scalar-relativistic ωB97M-V gives a two-atom system of uncharged He and I in free space (zero of energy at infinitely separated atoms, lowest electronic state obtained) (remark: not checked against measurements) a V(r = 1.4 Å) of 6.465 eV, a V(r = 1.5 Å) of 4.675 eV, a V(r = 1.6 Å) of 3.387 eV, a V(r = 1.8 Å) of 1.771 eV, a V(r = 2 Å) of 0.910 eV and a V(r = 2.2 Å) of 0.454 eV.
HSE06 hybrid DFT predicts that an adatom of Al on free-standing monolayer h-BN (remark: not checked against measurements) has an E^f[D^0] with fcc Al as the Al reservoir of 3.33 eV.
HSE06 hybrid DFT predicts that the gallium-carbon pair (GaSi–CO) in α-quartz silica (charge 0, spin 1/2, about C1 symmetry, nucleus: O with 2 Si at 1.61 Å, 2.8 Å from the atom with the most spin) has a smallest-magnitude principal value of the ¹⁷O hyperfine tensor of -1.82 MHz, an oxygen-17 hyperfine interaction tensor eigenvalue with the middle absolute value of -1.88 MHz, an oxygen-17 hyperfine interaction tensor eigenvalue farthest from zero of -9.29 MHz and a core correction A1c to the ¹⁷O Fermi-contact hyperfine coupling of 1.68 MHz.
r2SCAN meta-GGA gives the carbon-carbon pair (CSi–CSi) in beta-silicon nitride (charge -4, C1 but nearly Cs symmetry, atom: the defect's C nearest to N, with 1 N and 1 C as neighbours) (remark: the structure may be metastable in r2SCAN; further local modes may be missing) a bond angle N-C-C of 174 degrees.